DFT results

Compound  Symmetry  Case  Theory  Calculated band gap Eg [eV]
VFr2OF5  I4mm, #107  (100)-oriented surface, 9.5-Å-thick slab  HSE06  4.63